First-principles data

Formula  Symmetry  Case  Theory  Remark  log10 of the vacancy-to-host-atom ratio at which half of the hydrogen is trapped at 100 °C  log10 of the vacancy-to-host-atom ratio at which half of the hydrogen is trapped at 400 °C  log10 of the vacancy-to-host-atom ratio at which half of the hydrogen is trapped at 800 °C
Ta4N3  I4/mmm  bound H–vacancy pair, with the vacancy on the N site,, lowest-energy N site  r²SCAN+rVV10 on rescaled r²SCAN geometries  not checked against measurements; a site further from the vacancy may bind it more  -1.0  -0.8  -0.6
Ta5N6  P6_3/mcm  bound H–vacancy pair, with the vacancy on the N site,  RPBE on rescaled r²SCAN geometries  not checked against measurements; the real crystal is probably full of vacancies, unlike this ideal one  -18.1  -10.2  -6.7
CoSi2  Fm-3m  bound H–vacancy pair, with the vacancy on the Si site,  r2SCAN  not checked against measurements  -13.5  -7.7  -4.9
Ta4N5  I4/m  bound H–vacancy pair, with the vacancy on the N site,, lowest-energy N site  PBEsol on rescaled r²SCAN geometries  not checked against measurements  -20.4  -11.3  -7.2